First-principles data

Calculations on La4CoSb (P2_1/m) with r²SCAN yield a density of states at the Fermi energy of 0.66 per eV per atom. With r²SCAN, we obtain for CeEuAl2O6 (Imm2) a ρλ along the worst axis of 82.1 ×10⁻¹⁶ Ω m² and a spin polarization of the current of 93 %. With r2SCAN+rVV10, we obtain for K3PbPu3Se8 (R-3m) a calculated energy band gap of 0.00 eV. With r²SCAN, we obtain for V12GaAs3 (Pmmm) a mean Bader effective charge QB of V of 0.47 e, a mean Bader effective charge QB of Ga of -1.13 e and a mean Bader effective charge QB of As of -1.49 e. With r²SCAN, we obtain for MnAu7 (Fm-3m) (remark: metallic, and in good metals electrons carry most of the heat) a Pugh's ratio B/G of 8.08, a P-wave velocity VP of 3.13 km s⁻¹, a speed of sound (transverse waves) of 1.02 km s⁻¹, an average elastic wave velocity vm of 1.16 km s⁻¹, a T_Debye of 134 K and a minimal lattice thermal conductivity (k_min) of 0.43 W/(m·K). Calculations on NaLiPdF5 (C2/c) with r²SCAN yield an E_above_hull of 28 meV per atom, an atomization energy per atom of 3.69 eV atom⁻¹ and a density of 3.60 g/cc. Calculations on MgPt2Al2 (Pmmn) with r²SCAN yield a number of electrons in occupied 5d states per Pt atom of 9.2, a platinum 5d band centre (filled states only, Fermi level at zero) of -4.11 eV, a number of electrons in occupied 3p states per Al atom of 2.3 and an aluminum 3p band centre (filled states only, Fermi level at zero) of -3.85 eV. With r2SCAN+rVV10, we obtain for Sr5Sb3O (I4/mcm) a net magnetization of 0.00 Bohr magnetons per atom. Calculations on Cs2PbO3 (Cmcm) with r²SCAN yield a calculated direct band gap with SOC of 2.07 eV. Calculations on MgAg3Zn4 (Immm) with r²SCAN yield an ε1 at 633 nm of -19 and an ε″(633 nm) of 15. With r2SCAN+rVV10, we obtain for C9H6N2O2S (P-1) a shortest H–N bond length of 1.03 Å, a shortest C–H bond length of 1.08 Å, a shortest C–O bond length of 1.22 Å, a shortest C–N bond length of 1.33 Å, a dNN(C–C) of 1.35 Å and a shortest C–S bond length of 1.75 Å. Calculations on KMnCrCl5 (C2/c) with r2SCAN+U+rVV10 yield a hole effective mass mh* at 5° from [100] of 8.0 m_0, a hole eff. mass (5° from ab-plane normal) of 24 m_0 and a hole effective mass along the b axis of 32 m_0. With r2SCAN+U, we obtain for Y-211 (BaY2CuO5) (Pnma) an E_above_hull of 0.0 meV per atom and a density of 6.18 g/cc. Measurements on it find a density of 6.197 g/cm³ (orthorhombic). Calculations on La3CuGa10 (Pmmm) with r²SCAN yield a K0 of 77 GPa. Calculations on Sr4Bi4Mn2Nb4O23 (C2/m) with r2SCAN+U yield a m*_DOS (electrons) of 1.4 m_0, an effective density of states for electrons at T = 300 K of 4e+19 cm⁻³, a splitting between the lowest CB and the next like-spin CB of 0.00 eV, an effective mass of holes of 2.7 m_0, a hole DOS mass mdh of 4.6 m_0 and a valence-band effective DOS at 300 K of 2.5e+20 cm⁻³. With r²SCAN, we obtain for Mg4Pt2In5 (P2/m) an interband contribution to ε2 at 0.5 eV of 169, an interband contribution to ε2 at 0.75 eV of 92, an interband contribution to ε2 at 1 eV of 60, an interband contribution to ε2 at 1.25 eV of 40, an interband contribution to ε2 at 1.5 eV of 31 and an interband contribution to ε2 at 2 eV of 19. Calculations on VCr2 (Cmcm) with r²SCAN yield a cell volume per atom of 12.8 Å³ per atom. Calculations on Mg6AlSn (Amm2) with r²SCAN yield an interband contribution to ε2 at 3 eV of 5.5 and an interband contribution to ε2 at 5 eV of 1.0. With r²SCAN, we obtain for Sr2Ni4InSb3 (P-4m2) a reflectance at 450 nm of 29 %, a reflectance at 550 nm of 43 %, a reflectance at 633 nm of 52 % and a reflectance at 650 nm of 52 %. With r²SCAN, we obtain for ThZn4 (I4/mmm) a dNN(Zn–Zn) of 2.42 Å and a shortest Th–Zn bond length of 3.24 Å. With r²SCAN, we obtain for YB2C2 (P4/mbm) a reflectance at 450 nm of 20 %, a reflectance at 550 nm of 21 %, a reflectance at 633 nm of 43 % and a reflectance at 650 nm of 46 %. Calculations on Sc10Sn3Bi3 (P-62m) with r²SCAN yield a 11 component of the elastic stiffness tensor in Voigt notation of 147 GPa, a 12 component of the elastic stiffness tensor in Voigt notation of 55.5 GPa, a 13 component of the elastic stiffness tensor in Voigt notation of 31.5 GPa, a 33 component of the elastic stiffness tensor in Voigt notation of 129 GPa and a 44 component of the elastic stiffness tensor in Voigt notation of 43.4 GPa. With r²SCAN, we obtain for Zr2Cu2Ga3 (Cmcm) an interband contribution to ε2 at 0.5 eV of 45, an interband contribution to ε2 at 0.75 eV of 49, an interband contribution to ε2 at 1 eV of 39, an interband contribution to ε2 at 1.25 eV of 28, an interband contribution to ε2 at 1.5 eV of 23 and an interband contribution to ε2 at 2 eV of 21. Calculations on Sb2Se (P2/m) with r2SCAN+rVV10 yield a cell volume per atom of 27.3 Å³ per atom.